DFT results

Q: What does MS1 give for the (001) surface of tetragonal YAgS$_{2}$ [P-42$_{1}$m, #113] (4.1 Å thick film)?
A: The ionization potential is 6.0 eV.

Task: estimate the LDA result for the neutral O interstitial (O$_\text{i}$) in rhombohedral Ta$_{3}$WC$_{3}$ [R3m, #160] (28-atom supercell).
Answer: density of states within about 0.4 eV of the Fermi level 0.375 states/eV per atom

Task: estimate the LDA result for an Au dopant on a Ni site (Au$_\text{Ni}$) in tetragonal Pd$_{2}$Ni$_{2}$GeSi [P4mm, #99] (1 of 8 replaced).
Answer: density of states within about 0.4 eV of the Fermi level 0.308 states/eV per atom

Q: What does LDA give for a Cd dopant on an Au site (Cd$_\text{Au}$) (next to 10 Au and 2 Sc) in hexagonal ScAu$_{5}$ [P-62m, #189] (1 of 30 replaced) (remark: doubtful: it includes the strain energy of another functional's geometry)?
A: The substitution energy is -0.3 eV.

Task: estimate the PBEsol result for the (110) surface of tetragonal Co$_{3}$GaAl$_{2}$ [P4/mmm, #123] (6.0 Å thick film).
Answer: mean distance to the nearest neighbour 2.411 Å, distance between the film's outermost nuclei 4.388 Å and shortest distance between two atoms 2.361 Å

Task: estimate the TPSS result for a Bi dopant on a Si site (Bi$_\text{Si}$) in trigonal TaSi$_{2}$ [P3$_{2}$12, #153] (1 of 18 replaced) (remark: doubtful: it includes the strain energy of another functional's geometry).
Answer: substitution energy 3.4 eV

Task: estimate the r2SCAN+rVV10 result for rhombohedral VGaO$_{2}$ [R-3m, #166].
Answer: density of states within about 0.2 eV of the Fermi level 0.618 states/eV per atom and mean Fermi velocity 2.873 10⁵ m/s

Task: estimate the mBEEF result for Pb substituting for Ni in NiTa2O6 [P42/mnm] (1 in 4).
Answer: net spin moment of the cell 6 μB and largest spin moment on one atom 1.688 μB

Task: estimate the HSE06 result for perovskite SmVO$_{3}$.
Answer: magnetic moment 1.4 μB/atom

Task: estimate the HSEsol result for an Al dopant on a Ge site (Al$_\text{Ge}$) (site 2 of 2) in tetragonal Y$_{8}$Ge$_{5}$S [I-4, #82] (1 of 10 replaced) (remark: doubtful: the cells may differ in a second way, such as a distortion that only some of them made, so their differences needn't come from the stated change).
Answer: density of states within about 0.4 eV of the Fermi level 0.554 states/eV per atom

Q: What does HSE03 give for a neutral N-site vacancy (V$_\text{N}$) (next to 6 Hf) in monoclinic Hf$_{6}$TiC$_{5}$N$_{2}$ [Cm, #8] (42-atom supercell)?
A: The density of states within about 0.4 eV of the Fermi level is 0.166 states/eV per atom.

Q: What does r2SCAN+SOC give for the (101) surface of tetragonal CaIr$_{2}$Zn$_{4}$ [I4/mmm, #139] (8.2 Å thick film)?
A: The density of states within about 0.2 eV of the Fermi level is 0.588 states/eV per atom.

Q: What does PBEsol+D3(BJ) give for a neutral Tl-site vacancy (V$_\text{Tl}$) in rhombohedral CsTlO$_{2}$ [R-3m, #166] (relative to the pure elements, supercell of 28 atoms) (remark: doubtful: it includes the strain energy of another functional's geometry)?
A: The formation energy is 6.6 eV.

Q: What does TASK give for the (100) surface of Zr2WGe2 [P4/mbm] (10.2 Å film)?
A: The work function is 3.6 eV.

Task: estimate the r2SCAN result for O substituting for N in Hf4BN2 [Cmcm] (1 in 12).
Answer: lattice constant a 3.272 Å, lattice constant b 10.56 Å, lattice constant c 11.02 Å, mean distance from the doped site to its 6 nearest neighbours 2.290 Å and change in volume per atom -0.019 %

Q: What does optB88-vdW give for neutral Sn on the Te site (Sn$_\text{Te}$) (site 3 of 3) in monoclinic ordered Sn$_{0.8}$Ge$_{0.2}$Te [C2/m, #12] (relative to the pure elements, supercell of 30 atoms) (remark: doubtful)?
A: The formation energy is 1.3 eV.